Computed values

A (100)-oriented surface of Ru-Pt-Al compound Ru2PtAl3 [#65] (film 8.4 angstroms in thickness) was studied in r²SCAN, where its mean distance to the nearest neighbour equals 2.562 Å, its distance between the film's outermost nuclei equals 6.356 Å and its shortest distance between two atoms equals 2.547 Å.

The point defect Se_Ge^{0} in Ni3GeSe4 [#121] (32-atom cell, μ_i = μ_i(pure element)) was studied in LDA (remark: doubtful: it includes the strain energy of another functional's geometry), where its formation energy equals 0.94 eV.

Within HSE12s+SOC, the (110) surface of Hf2VC3 [I4/mmm] (6.7 Å film) (remark: doubtful: it includes the strain energy of another functional's geometry) is found to have a surface energy of 1.36 J/m².

The (100) surface of LaNi2Si2 [P4/nmm] (8.1 Å film) was studied in PET-MAD-S 1.6 (machine-learned potential), where its surface energy equals 1.45 J/m².

A nanosheet of Bi2S2Te [#166] (2 ML) was studied in optB86b-vdW, where its electron affinity equals 5.03 eV.

A (11-20)-oriented surface of magnesium nickel phosphide (MgNi4P2) [#166] (film 7.5 angstroms in thickness) was studied in PBEsol, where its work function equals 4.43 eV.

The point defect As_Ge in Sc5Ge2Te2 [#64] (site fraction 1/8) was studied in PBEsol, where its substitution energy equals -0.64 eV.

Within HSE06, the (100) surface of ZrTi4Ir [C2/m] (16.1 Å film) is found to have a work function of 3.50 eV.

The point defect Ag_Zn (6-fold site) in Ca-Pt-Zn compound Ca3PtZn8 [#166] (site fraction 1/32) was studied in HSE06, where its substitution energy equals 0.02 eV.

Within r2SCAN+D4+SOC, the point defect In_Ag in Ca-Ag-Zn compound CaAg2Zn2 [#139] (site fraction 1/10) is found to have a density of states within about 0.4 eV of the Fermi level of 0.412 states/eV per atom.

silver gold mercury selenide (AgAu3Hg4Se4) [#2] was studied in PBEsol, where its volume equals 25.6 Å³ per atom.

Within r2SCAN+rVV10, a (110)-oriented surface of Zr-Ti-Zn compound Zr5TiZn4 [#123] (film 9.2 angstroms in thickness) is found to have a work function of 4.12 eV.

A nanosheet of SiSSe [#14] (1L nanosheet) was studied in HSE06+D3, where its electron affinity equals 2.92 eV.

A nanosheet of cobalt(III) chloride [#162] (3 ML) was studied in r2SCAN+rVV10, where its mean distance to the nearest neighbour equals 2.238 Å, its height between the outermost atoms equals 14.03 Å and its mean spacing of the layers equals 5.748 Å.

Within LDA, a (001) film of CaCo4Sn6 (about 9 Å thick (on the ordered crystal's own axes), with Ge for the outermost Sn) is found to have an electron affinity of 4.75 eV.

Within r²SCAN, a (010)-oriented surface of titanium carbide (Ti3C) [#71] (film 12.5 angstroms in thickness) is found to have a density of states within about 0.2 eV of the Fermi level of 0.815 states/eV per atom.